Calculated properties

DFT-r2SCAN predicts that La₃YGe₂C [Immm] has a sunlight absorbed by an opaque piece of 55 %, a daylight through a 10 nm film of 34 %, a width of hyperbolic range of 0.00 eV and a mean interband ε2 from 800 to 2500 nm of 20.
DFT-r2SCAN predicts that YAgSi [P-62m] has a sunlight absorbed by an opaque piece of 51 %, a daylight through a 10 nm film of 25 %, a width of hyperbolic range of 0.00 eV and a mean interband ε2 from 800 to 2500 nm of 20.
DFT-r2SCAN predicts that Ca₂PtB₁₀ [Pbam] has a sunlight absorbed by an opaque piece of 61 %, a daylight through a 10 nm film of 30 %, a width of hyperbolic range of 0.00 eV and a mean interband ε2 from 800 to 2500 nm of 2.6.
DFT-r2SCAN gives PdRhO₃ [Cmmm] a sunlight absorbed by an opaque piece of 64 %, a daylight through a 10 nm film of 38 %, a width of hyperbolic range of 0.00 eV and a mean interband ε2 from 800 to 2500 nm of 11.